zirconium silver silicide ZrAg2Si2 in No. 139
functional: r²SCAN
net magnetic moment μ: 0.0 μB/atom

Li-Mn-Al compound LiMn2Al8 in No. 55
functional: r²SCAN
net magnetic moment μ: 0.4 μB/atom

silver bismuth fluoride AgBiF4 in No. 141
functional: r2SCAN+rVV10
net magnetic moment μ: 0.0 μB/atom

zirconium lead carbide Zr5Pb2C3 in No. 166
functional: r²SCAN
net magnetic moment μ: 0.0 μB/atom

PtGa8Ge3Br32 in No. 12
functional: rev-vdW-DF2
net magnetic moment μ: 0.0 μB/atom

cesium lanthanum cadmium telluride CsLaCdTe3 in No. 63
functional: r2SCAN+rVV10
net magnetic moment μ: 0.0 μB/atom

barium cadmium oxide BaCd15O16 in No. 229
functional: HSE06
net magnetic moment μ: 0.0 μB/atom

HgIn2SnP4 in I-42m
functional: HSE06+D3
net magnetic moment μ: 0.0 μB/atom